Computed values

Crystal, Space group, Method, Result
Mn2TaO6, "P4_2/mnm, no. 136", GGA-PBE, volume 10.4 Å³/atom
Mn6PtGa, P4/mmm, r²SCAN, largest atomic moment 3.78 μB; magnetisation 0.06 T; size of the spin polarisation at Fermi level 5 %; lead of parallel spins over the best other order -128 meV per magnetic atom
IrZn2In, "Cmcm, no. 63", r²SCAN, volume 17.6 Å³/atom
Hg4AsI, "P4/nbm, no. 125", r2SCAN+rVV10, volume 30.2 Å³/atom
FeAs4, "C2/m, no. 12", HSE, theoretical least direct gap 0.84 eV
ScCrFeB6, "Pmma, no. 51", GGA-PBE, largest atomic moment 1.06 μB; magnetisation 0.00 T; size of the spin polarisation at Fermi level 0.0 %; lead of parallel spins over the best other order -17 meV per magnetic atom
RbPdAuCl4, "P2_1/c, no. 14", r²SCAN, density 4.51 g/cm³; energy above competing phases 37 meV/atom; cohesive energy 2.95 eV/atom
ScAlTe2Cl2, "P3m1, no. 156", r2SCAN+D4, formation energy -1.45 eV/atom